crystal & case & theory & remark & result \\
\hline
aminated monoclinic HfO2(001), with 3.8 bridging NH2 and 3.8 bridging OH per nm² & surface N atom (bonded to 3 H and Hf; donating an H bond to O; 0.9 Å above the adsorbate-free surface's top heavy atom) beside reacted HCOOH (split into CHO2 (on Hf) and H (on N)), coverage 0.95 per nm² & HSE06 ΔSCF on r2SCAN+rVV10 geometries & its lab check passed, but had no case like this; the surface is metastable, as it has a lower form; other products may be lower & N 1s core-level binding energy (CLBE, from the surface's pre-adsorption vacuum level, aligned to one measured peak) 405.26 eV \\
pristine (0001) facet of β-phase Si$_{3}$N$_{4}$ & surface N atom (bonded to 2 Si, and to Si of the adsorbate; 0.3 Å below the adsorbate-free surface's top heavy atom) beside intact adsorbed SiHCl3, adsorption density 0.67 nm⁻² & r2SCAN ΔSCF on r2SCAN+rVV10 geometries & its lab check passed, but had no case like this; the surface is metastable, as it has a lower form; at best metastable, as a reacted form is lower & N 1s core-level binding energy (CLBE, from the surface's pre-adsorption vacuum level, aligned to one measured peak) 403.88 eV; E$_{B}$(N 1s) − E$_{B}$(substrate N 1s) 1.24 eV; N 1s BE shift from the substrate line (initial-state part only) 1.16 eV; N 1s final-state shift vs. the substrate line 0.08 eV \\
α-cristobalite SiO$_{2}$(101) slab with single (Q3) silanols at a coverage of 4.9 nm⁻² & N atom (in C10H24N3O3W; bonded to C and W; one of 2 alike) of the adsorbed product of the step O-W(NtBu)2(NMe2)* + O3 → O-W(NtBu)2(NMeCH2-OOOH)* (earlier: W(NtBu)2(NMe2)2 binds at O-H and loses NMe2 as HNMe2), adsorption density 0.61 nm⁻² & r2SCAN ΔSCF on r2SCAN+rVV10 geometries & its lab check passed, but had no case like this; the product may have lower forms & N 1s core-level binding energy (CLBE, from the surface's pre-adsorption vacuum level, aligned to one measured peak) 402.87 eV \\
hydrogen-passivated Si$_{0.5}$Ge$_{0.5}$(100)-2×1 surface (one H on each dimer atom) & N atom (in C6H18N3Ti; bonded to 2 C and Ti; one of 3 alike) of the adsorbed product of the step Si-H* + Ti(NMe2)4 → Si-Ti(NMe2)3* + HNMe2, adsorption density 0.82 nm⁻² & HSE06 ΔSCF on r2SCAN+rVV10 geometries & its lab check passed, but had no case like this; one random arrangement of the alloy; the product may have lower forms & N 1s core-level binding energy (CLBE, from the surface's pre-adsorption vacuum level, aligned to one measured peak) 402.91 eV \\
clean GaN(10-10) & surface N atom (bonded to 3 Ga, and to Al of the adsorbate; 0.1 Å above the adsorbate-free surface's top heavy atom; one of 2 alike) beside reacted AlMe3 (split into CH3Al (on Ga and N) and 2 × CH3 (on Ga)), adsorption density 1.01 nm⁻² & r2SCAN ΔSCF on r2SCAN+rVV10 geometries & its lab check passed, but had no case like this; other products may be lower & N 1s core-level binding energy (CLBE, from the surface's pre-adsorption vacuum level, aligned to one measured peak) 401.65 eV; E$_{B}$(N 1s) − E$_{B}$(substrate N 1s) -0.14 eV; N 1s BE shift from the substrate line (initial-state part only) -0.30 eV; N 1s final-state shift vs. the substrate line 0.16 eV \\
clean (100) facet of the cubic polymorph of TaN (distorted structure) & surface N atom (bonded to 4 Ta, and to B of the adsorbate; 0.2 Å above the adsorbate-free surface's top heavy atom) beside intact adsorbed BCl3, adsorption density 0.65 nm⁻² & RPBE ΔSCF on r2SCAN+rVV10 geometries & its lab check passed, but had no case like this; the thin slab distorts; the surface is metastable, as it has a lower form; the slab is probably too thin, so it may be 0.4 eV off; a bond of the surface opens & N 1s binding energy (referenced to the Fermi level, calibrated to one measured line) 398.25 eV; E$_{B}$(N 1s) − E$_{B}$(substrate N 1s) -0.20 eV \\
bare Ta(110) surface & N atom (bonded to 2 H and C, and to Ta of the surface) of intact adsorbed aniline, adsorption density 0.81 nm⁻² & PBEsol ΔSCF on r2SCAN+rVV10 geometries & its lab check passed, but had no case like this & N 1s binding energy (referenced to the Fermi level, calibrated to one measured line) 400.78 eV \\
a-HfO$_{2}$ between two TaN(001) contacts (4.8 extra O/nm²) & added N atom (bonded to 1 Ta at 1.85 Å and 2 Hf at 2.14 to 2.19 Å; 2.1 Å into the amorphous HfO2 from the electrode's outer plane) at N on O's site (2.1 Å into the amorphous HfO2 from the electrode's outer plane) in a stack & LAK ΔSCF on r2SCAN geometries & atoms' shifts narrowly missed their lab check; one small model of the interface; the stack has a lower, rebuilt form; includes a wider rearrangement of the stack & N 1s BE (vs. E$_{F}$, calibrated to one measured line) 396.21 eV; N 1s CLS vs. the average BE in the defect-free electrode interior -1.76 eV \\